Computed values

crystal  symmetry  case  functional  remark  result
4H-SiC  P63mc  B on Si's site next to C on Si's site, 4H polytype, charge 0, spin 1/2, on the quasi-cubic site of Si and the quasi-cubic site of Si, about C1 symmetry, nucleus: C with 1 C at 1.67 Å and 3 Si at 1.92 to 1.94 Å, 2.53 Å from the atom with the most spin  DD-PBE0 on HSE06 geometries  -  ¹³C isotropic hyperfine parameter a<sub>iso</sub> 46.9 MHz; axial component b of the carbon-13 hyperfine tensor (A∥ = a + 2b) 5.78 MHz; spin-up minus spin-down electron count in the atom's Voronoi cell 0.055 electrons
Al(C<sub>2</sub>H<sub>5</sub>)I<sub>2</sub> on Al-terminated D0₂₃-ZrAl<sub>3</sub>(110)  -  -  optB88-vdW//rev-vdW-DF2  the same calculation in rev-vdW-DF2 missed its lab check on binding energies; some starts fell apart, so it may be short-lived  free energy of adsorption with harmonic vibrational contributions at 200 °C and 10 Pa -0.77 eV; free energy of adsorption with harmonic vibrational contributions at 300 °C and 10 Pa -0.49 eV; free energy of adsorption with harmonic vibrational contributions at 400 °C and 10 Pa -0.21 eV
Ni substituting for Ti at the coincidence interface of C54 TiSi2(001) with Si-terminated 3C-SiC(111)  -  most stable site, one solute atom per 0.59 nm², matched at 3:7 surface cells, rotated by 10.7°, SiC strained by 1.6% and 1%, with a the shortest axis and c the longest  DFT (r2SCAN)  an idealized interface, with no sites tried inside the SiC  nearest Si neighbor distance of the Ni solute 2.27 Å; nearest Ti neighbor distance of the Ni solute 2.94 Å; Bader charge of the Ni solute -0.48 e; Voronoi cell volume of the Ni solute 13.5 Å3
ZB indium(III) phosphide  -  (V<sub>P</sub> + Cd<sub>In</sub>) complex, charge 0, atom: Cd with 3 P at 2.49 Å, part of the defect  DFT (r2SCAN)  the vacancy's electrons may be shared out unevenly  ground-state q<sub>Bader</sub>(Cd) 0.54 e
amorphous Ga-Zn oxide (Ga:Zn = 1:1)  -  H atom (of a hydroxyl; nearest O at 0.970 and 2.19 Å; its O has Zn at 1.89 Å (which has 4 O), Zn at 1.98 Å (4 O)) at interstitial H (charge -1; as a hydroxyl; nearest metals Zn at 2.4 Å, Zn at 2.4 Å, Zn at 2.6 Å, Zn at 2.7 Å and Zn at 3.2 Å)  LAK on r²SCAN geometries  such values missed their lab check, which had only other elements; a learned potential made the glass; metals trap two of the electrons; includes a lasting rearrangement of the glass  nuclear quadrupole coupling constant C_Q of ²H 0.286 MHz; asymmetry parameter of the nuclear quadrupole interaction 0.04
bare Al(111)  -  Si atom (in SiH2; bonded to 2 H, and to 3 Al of the surface) of the adsorbed product of the step SiH2Cl* → SiH2* + Cl* (earlier: SiH2Cl2 dissociates at its bond to Cl), coverage 0.91 per nm²  PBEsol ΔSCF on r²SCAN+rVV10 geometries  not checked against measurements; the product may have lower forms  E<sub>B</sub>(Si 2p3/2) + Φ(adsorbate-free surface) − E<sub>B</sub>(Si 2p3/2, Si bonded to 2 H and 2 Cl in SiH<sub>2</sub>Cl<sub>2</sub> gas) -5.22 eV
the gas-phase protolysis RuCl2(CO)3 + CH3OH → Ru(CH3O)Cl(CO)3 + HCl  -  -  transition-state theory with Eckart tunneling on r²SCAN-D4//ωB97X-D3(BJ) (ωB97X-V for some structures)  the same calculation in ωB97M-V missed its lab check on rates; the pair may be trapped as a complex  common logarithm of the high-pressure limiting rate coefficient in cm³ molecule⁻¹ s⁻¹ at 100 °C -17.2; common logarithm of the high-pressure limiting rate coefficient in cm³ molecule⁻¹ s⁻¹ at 200 °C -16.5; common logarithm of the high-pressure limiting rate coefficient in cm³ molecule⁻¹ s⁻¹ at 300 °C -16.1; common logarithm of the high-pressure limiting rate coefficient in cm³ molecule⁻¹ s⁻¹ at 400 °C -15.7
gas-phase dissociative electron attachment e⁻ + RhCp(NCMe) → RhCp⁻ + MeCN  -  NCMe: acetonitrile  PBE0-D3(BJ)//ωB97X-D3(BJ)  not checked against measurements  thermochemical reaction threshold ΔE(0 K) 0.96 eV
amorphous InGaZnO<sub>4</sub> with 6.9 OH/nm²  -  band of the antisymmetric deformation of CH3 bonded to Si (4 modes per cell) at the reacting site after the step O-H* + O-SiMe2(NMe2)* → (O)2SiMe2* + HNMe2 (earlier: SiMe2(NMe2)2 binds at O-H and loses NMe2 as HNMe2), 1.2 nm² supercell  DFT (PBEsol)  such values missed their lab check in r2SCAN+rVV10; one small patch, and a learned potential made the glass; the product may have lower forms  mean harmonic wavenumber weighted by IR intensity 1383 cm-1
fluorinated In<sub>2</sub>O<sub>3</sub>(111) surface of the bixbyite phase at a F coverage of 3.4 nm⁻²  -  ligand transfer F* + SiHCl(CH3)2 → H* + SiFCl(CH3)2, which hands H to a top In atom (originally bonded to 3 O and 3 F), surface unit cell of 1.78 nm²  rev-vdW-DF2//r²SCAN+rVV10  not checked against measurements; the reagent may bind far more strongly at the surface's O  adsorption energy before reaction (negative if bound) -0.38 eV
Pd3Si-terminated Fe2P-type Pd2Si(0001) / 7 atomic planes of Ta-terminated rock-salt TaN(111) / Pd3Si-terminated Fe2P-type Pd2Si(0001) junction  -  bottom-to-top order, 1:4:1 commensurate interface supercell (surface cells per layer), max. strain 2.7%, layer-to-layer twist of close-packed rows 9°, then 9°, top and bottom electrodes aligned  RPBE  the same calculation in r2SCAN missed its lab check; an idealized interface; a layer is distorted or partly rebuilt; a lower structure may exist  work of adhesion at the bottom Pd<sub>2</sub>Si/TaN interface 3.42 J m⁻²; interfacial work of adhesion, TaN to upper Pd<sub>2</sub>Si 3.42 J m⁻²
Al diffusion along the symmetrical [1-10] tilt boundary (Σ = 3, (112) boundary plane) in face-centred cubic Cu  -  -  RPBE  the same calculation in r2SCAN missed its lab check  substitutional aluminum energy relative to the most stable aluminum state there 0.00 eV; energy of the Al_Cu–V_Cu pair relative to the most stable Al state there 0.72 eV; relative energy of the Al interstitial or interstitialcy, referenced to the most stable Al state there 1.11 eV
the reaction H2* → 2 H* on Al/Ir-terminated IrAl(110) precovered with 11.7 H per nm²  -  1.02 nm² cell  r²SCAN+rVV10//rev-vdW-DF2  the same calculation in rev-vdW-DF2 missed its lab check on clean surfaces' barriers  E<sub>a</sub> from the adsorbed reactant 0.93 eV; E<sub>a</sub>,rev (from separately adsorbed products) 2.26 eV; apparent activation barrier, referenced to the gas-phase reactant 0.87 eV
clean a-HfO<sub>2</sub>  -  top Hf atom (originally bonded to 5 O) carrying 1 CF3COO (the surface has 1 H on its O atoms), surface unit cell of 1.19 nm²  r²SCAN+rVV10  one patch of a glass that a learned potential made  outward displacement of the Hf atom 0.14 Å
β-gallia  C2/m  (Fe<sub>Ga</sub> + Ca<sub>Ga</sub>) complex, ground-state configuration in each charge state  hybrid DFT (HSE06)  not checked against measurements  Ω<sub>rel</sub> for q = -1 with E<sub>F</sub> at the valence-band maximum 14.7 Å3; trace of the relaxation volume tensor for q = -1, E<sub>F</sub> at the CBM 7.2 Å3
Zn(C<sub>2</sub>H<sub>5</sub>)Cl(ads) → ZnCl(ads) + C<sub>2</sub>H<sub>5</sub>(ads) on Ir(111)  -  -  harmonic transition-state theory on optB88-vdW//rev-vdW-DF2  the same calculation in rev-vdW-DF2 missed its lab check on barriers  log10 of the backward rate constant in site⁻¹ s⁻¹ at 300 °C and unit coverages 3.5; log₁₀ of the surface reaction probability per collision from the gas phase at 300 °C 0.0